Simulation summary

Compound & Symmetry & System & Method & Remark & Result \\
\hline
cubic Sc₅Mg₃Rh₂Cd₂ & F4̄3m & - & PBEsol & - & calculated band gap 0.00 eV \\
SrPuF6 & Fm-3m & - & r²SCAN & the magnetic order is undecided & largest atomic moment 3.56 μB; magnetisation 0.25 T; lead of parallel spins over the best other order 0.0 meV per magnetic atom \\
cubic double perovskite Ba₂YTaO₆ & - & - & HSE06 & - & volume 15.1 Å³ per atom \\
monoclinic BaFeCrF₇ & C2 & - & r²SCAN & - & energy of formation -3.26 eV per atom \\
monoclinic Pd₂AlSi & P2₁ & - & r²SCAN & - & net moment 0.00 μB per atom \\
Ba3ReO2N3 & C2/m & - & HSE06 & - & calculated band gap 3.12 eV \\
monoclinic Y₃SiTe₆ & P2/m & - & r2SCAN+rVV10 & - & energy of formation -1.29 eV per atom \\
cubic Ba₂CrOsO₆ & Fm3̄m & - & PBE & - & largest atomic moment 2.06 μB; magnetisation 0.00 T \\
tetragonal Fe₂PoO₅ & P4/mmm & - & r2SCAN with spin-orbit coupling, self-consistent & - & self-consistent anisotropy constant K in r2SCAN -2.26 MJ/m³; self-consistent anisotropy energy per magnetic atom in r2SCAN -0.784 meV \\
NiReCl6 & Fdd2 & - & r2SCAN+rVV10 & - & volume 22.6 Å³ per atom \\
Tl2SiO3 & C2/m & - & r2SCAN+rVV10 & - & volume 17.6 Å³ per atom \\
orthorhombic FeCoIr₂ & Pmm2 & transition: Néel & r2SCAN linear response, Monte Carlo & - & Néel temperature by linear response 1176 K \\